DFT results

We ran BEEF-vdW on Sb substituting for Pt in TiPtTe4 (P-3m1) (1 in 4) and found that its substitutional energy is 1.5 eV.
We ran r2SCAN on Au on the Cu site in tetragonal CoCuNi2 (P4/mmm, No. 123) (1 in 8) and found that its substitutional energy is 0.3 eV.
When Bi on the Hf site (next to 6 Se) in a sheet of Hf3S4Se6Zr2 (1 in 6) is calculated with r2SCAN, the substitutional energy is 4.6 eV.
We ran vdW-DF3-opt2 on Pt on the Pd site (12-fold site) in monoclinic Al2Pd5 (C2/c, No. 15) (1 in 20) (remark: doubtful: it includes the strain energy of another functional's geometry) and found that its substitutional energy is -0.1 eV.
We ran LAK on Ca substituting for Mg in MgRh2 (Fd-3m) (1 in 8) (remark: doubtful: it includes the strain energy of another functional's geometry) and found that its substitutional energy is -0.6 eV.
When Zr substituting for Hf (10-fold site) in Hf2PtGa2 (C2/m) (1 in 12) is calculated with PBEsol, the substitutional energy is -0.2 eV.
When Cl on the P site in wurtzite boron monophosphide (1 in 36) is calculated with PBEsol, the substitutional energy is 4.6 eV.
We ran r2SCAN on Ge on the B site in tetragonal AlBCu2Se4 (I-4, No. 82) (1 in 4) and found that its substitutional energy is 0.7 eV.